Calculated properties

Calculations on In₃GaSbP₃ (Amm2, no. 38) with DFT (PBEsol) yield a volume per atom of 26.1 Å³ per atom.